At the HSE06-D3(BJ)//r²SCAN+rVV10 level, the etch step (*O)SiF3 + PF5(g) → *OPF4 + SiF4(g) (PF5 breaking the last Si-O back bond; once the site has reacted with 1 HF) on α-quartz SiO2(0001) with a geminal silanol density of 9.7 nm⁻² (1.44 nm² cell) (remark: r2SCAN+rVV10 missed its lab check on barriers; includes a rearrangement after desorption; the saddle covers only part of the step) shows an overall reaction barrier, taken as the greatest climb from any state to a later one on the energy profile including desorption of 3.18 eV.
At the r²SCAN+rVV10 on rescaled rev-vdW-DF2 geometries level, C migration at Ir(100) (toward the bulk) (1.7 C atoms/nm², from its most stable site up to 2.15 Å deep to that 2.15 to 4.3 Å deep) (remark: the real surface reconstructs, unlike this one) shows an overall electronic energy barrier (w/o ZPVE) of 1.90 eV.
At the r²SCAN+rVV10 level, the etch step *NbBr3 + *Br → NbBr4(g) (the Nb is an adatom, and takes Br from the terrace) on (110) surface of niobium carrying 0.8 Br per nm² on the terrace (1.23 nm² cell) (remark: not checked against measurements; the open-shell product is less sure; the saddle may be that of another motion) shows an effective barrier including desorption, defined as the largest rise from any state to a later state of 6.93 eV.
At the BEEF-vdW on rescaled rev-vdW-DF2 geometries level, H migration at Rh(111) (toward the bulk) (the most weakly bound atom of an adsorbed layer of 14.2 H atoms/nm² (8 per cell), with the others left on the surface, from its most stable site on the surface to that up to 2.15 Å deep) (remark: not checked against measurements) shows an overall electronic energy barrier (w/o ZPVE) of 0.75 eV.
At the ωB97M-V//r²SCAN+rVV10 level, the reaction PH3(g) + Cl* → PH2* + HCl(g) (exchange with a surface group; the two bonds swap partners) at a surface Si atom on Cl-covered Si(001)-2×1 (2.36 nm² cell) (remark: not checked against measurements; includes a rearrangement after desorption) shows an energetic span of the reaction path, desorption included (largest rise from any state to a later one) of 1.14 eV.
According to RPBE//r²SCAN+rVV10, the etch step *Ru + *O → RuO(g) (the Ru is an adatom, and takes O from the terrace) on (0001) surface of ruthenium carrying 1.0 O per nm² on the terrace (1.01 nm² cell) (remark: not checked against measurements; its electronic state is in doubt; the open-shell product is less sure) has an effective barrier including desorption, defined as the largest rise from any state to a later state of 4.25 eV.
According to ωB97M-V//r²SCAN+rVV10, the reaction O-H* + Hf(NEtMe)4 → O-Hf(NEtMe)3* + HNEtMe (first ligand exchange) on hydroxylated HfO2 (monoclinic) (-111), 2.3 terminal + 2.3 bridging OH/nm^2 (1.31 nm² cell) (remark: r2SCAN+rVV10 missed its lab check on barriers; a lower path may exist; includes a rearrangement after desorption) has an energetic span of the reaction path, desorption included (largest rise from any state to a later one) of 0.28 eV.
At the RPBE on rescaled rev-vdW-DF2 geometries level, H migration at Cu(110) (toward the bulk) (1.8 H atoms/nm², from its most stable site up to 2.15 Å deep to that 2.15 to 4.3 Å deep) shows an overall electronic energy barrier (w/o ZPVE) of 0.37 eV.
According to HSE06-D3(BJ)//r²SCAN+rVV10, the reaction Cl* + H* → HCl(g) (recombinative desorption) at two neighbouring atoms of a step's edge (Ge-Cl and Ge-H) on otherwise H-covered Si(001)-2×1 with unrebonded SB steps (4.73 nm² cell) (remark: r2SCAN+rVV10 missed its lab check on barriers; a spin crossing wasn't calculated; a state with two lone dangling bonds may have a lower, spin-polarized form; its electronic state is in doubt; the saddle may be that of another motion) has an energetic span of the reaction path, desorption included (largest rise from any state to a later one) of 2.44 eV.
According to BEEF-vdW on rescaled rev-vdW-DF2 geometries, outward migration of atomic sulfur at the aluminum-terminated (100) surface of RuAl (1.4 S atoms/nm², from its most stable site up to 2.15 Å deep to that on the surface) (remark: not checked against measurements; a host atom moved far off its site; metastable, as a structure with a displaced host atom lies over 1 eV lower; the saddle leads to a state with a displaced host atom) has an overall electronic energy barrier (w/o ZPVE) of 0.68 eV.
According to RPBE//r²SCAN+rVV10, the etch step *WCl4 + *Cl → WCl5(g) (the W is an adatom, and takes Cl from the terrace) on (110) surface of tungsten carrying 5.3 Cl per nm² on the terrace (1.13 nm² cell) (remark: not checked against measurements; a higher saddle may lie on the way; the open-shell product is less sure) has an effective barrier including desorption, defined as the largest rise from any state to a later state of 2.95 eV.
According to rev-vdW-DF2, outward migration of atomic nitrogen at the aluminum-terminated (110) surface of Al3Ta (1.4 N atoms/nm², from its most stable site 2.15 to 4.3 Å deep to that up to 2.15 Å deep) (remark: not checked against measurements) has an overall electronic energy barrier (w/o ZPVE) of 1.06 eV, a ΔE_ZPE (transition state minus initial state) of -0.01 eV and a pre-exponential factor k_0 of the rate coefficient at 300 °C of 7.2e+12 s⁻¹.
At the RPBE on rescaled rev-vdW-DF2 geometries level, F diffusion into the stepped Mo(321) surface (1.8 F atoms/nm², from its most stable site on the surface to that up to 2.15 Å deep) (remark: not checked against measurements) shows an overall electronic energy barrier (w/o ZPVE) of 5.98 eV.
At the ωB97M-V//r²SCAN+rVV10 with a CCSD(T) cluster correction level, the reaction N-SiH3* + H → N-SiH2* + H2 (hydrogen abstraction by a radical; following N-H* + SiH3(NiPr2) → N-SiH3* + HNiPr2; the grafted Si is bonded to one NH of the surface) on β-Si3N4(0001) with 6.0 NH2 and 6.0 NH per nm² (1.50 nm² cell) (remark: not checked against measurements; no saddle was found) shows an energetic span of the reaction path, desorption included (largest rise from any state to a later one) of 0.06 eV.
According to r²SCAN+rVV10 on rescaled rev-vdW-DF2 geometries, inward hopping of H at the Si termination of NiSi2(111) (2.0 H atoms/nm², from its most stable site on the surface to that up to 2.58 Å deep) (remark: not checked against measurements) has an overall electronic energy barrier (w/o ZPVE) of 2.00 eV.
At the rev-vdW-DF2//r²SCAN+rVV10 level, the etch step *Al + *OH + HF(g) + H2O(g) → *Al-F + H2O(g) + H2O(g) (HF turning OH into H2O, with H2O as the proton's relay) on amorphous Al2O3 (7.2 OH/nm²) (1.11 nm² cell) (remark: not checked against measurements; a better way to the gas may need less; a lower path may exist; one patch of a glass that a learned potential made; the surface is metastable, as it has a lower form) shows an effective barrier including desorption, defined as the largest rise from any state to a later state of 1.02 eV.
At the rev-vdW-DF2 level, B diffusion into the Co/Si-terminated CoSi(100) surface (1.3 B atoms/nm², from its most stable site on the surface to that up to 2.15 Å deep) (remark: not checked against measurements; run without spin, though it may be magnetic) shows an overall electronic energy barrier (w/o ZPVE) of 0.65 eV, a ΔE_ZPE (transition state minus initial state) of -0.02 eV and a pre-exponential factor k_0 of the rate coefficient at 300 °C of 6.9e+12 s⁻¹.
According to RPBE//r²SCAN+rVV10, the ligand transfer F* + Sn(acac)2 → acac* + SnF(acac), which hands acac to a top Al atom (originally bonded to 4 F and 2 O) on a-AlOF (1.39 nm² cell) (remark: r2SCAN+rVV10 missed its lab check on barriers; a lower path may exist; one site of one small amorphous model; the product has a lower form; the saddle covers only part of the step; the saddle may be that of another motion; the starting site has a lower form) has an effective barrier including desorption, defined as the largest rise from any state to a later state of 2.67 eV.
At the ωB97M-V//r²SCAN+rVV10 level, the reaction O-H* + In(acac)3 → O-In(acac)2* + Hacac (first ligand exchange) on amorphous InGaZnO4 with 6.9 OH per nm² (1.16 nm² cell) (remark: r2SCAN+rVV10 missed its lab check on barriers; one patch of a glass that a learned potential made) shows an energetic span of the reaction path, desorption included (largest rise from any state to a later one) of 0.88 eV.
At the r²SCAN+rVV10 on rescaled rev-vdW-DF2 geometries level, inward hopping of O at the Si termination of TaSi2(10-12) (1.0 O atoms/nm², from its most stable site on the surface to that up to 2.15 Å deep) (remark: not checked against measurements; a lower route may have been missed) shows an overall electronic energy barrier (w/o ZPVE) of 3.35 eV.
At the BEEF-vdW on rescaled rev-vdW-DF2 geometries level, H out-diffusion at the Al/Sc-terminated Al3Sc(111) surface (1.1 H atoms/nm², from its most stable site 2.15 to 4.3 Å deep to that up to 2.15 Å deep) (remark: not checked against measurements) shows an overall electronic energy barrier (w/o ZPVE) of 0.10 eV.
According to rev-vdW-DF2//r²SCAN+rVV10, the ligand transfer F* + TiCl4 → Cl* + TiFCl3, which hands Cl to a top Zn atom (originally bonded to 4 F and 1 O; already with 1 Cl in place of as many F) on fluorinated (10-10)-oriented wurtzite ZnO, fluorine areal density 11.9×10¹⁴ cm⁻² (1.34 nm² cell) (remark: r2SCAN+rVV10 missed its lab check on barriers; no saddle was found; the barrier from the intact adsorbed state is unknown; the surface is metastable, as it has a lower form) has an effective barrier including desorption, defined as the largest rise from any state to a later state of 0.56 eV.